{"formula": "Cr2AuSe4", "sg": "Fd-3m", "case": "spins parallel", "xc": "PBEsol", "maximum local spin moment [Bohr magnetons]": 2.637, "mean density of states in a window of roughly ±0.4 eV centred on EF [states/eV per atom]": 0.378, "spin polarization P close to the Fermi level [%]": 59.51}
{"formula": "NpH3", "sg": "P-3m1", "case": "+3.6% biaxial strain in the (0001) plane, other dimensions held", "xc": "HSE06", "remark": "doubtful: the result may have an error that comes from the set-up or the analysis", "maximum local spin moment [Bohr magnetons]": 2.925}
{"formula": "V₅Ba₅O₁₄", "sg": "P3̄m1", "case": "+1.5% biaxial strain parallel to (0001)", "xc": "vdW-DF2", "maximum local spin moment [Bohr magnetons]": 1.799}
{"formula": "CoLa₂CaSrTe₂O₁₂", "sg": "R3", "xc": "PBEsol", "maximum local spin moment [Bohr magnetons]": 2.493}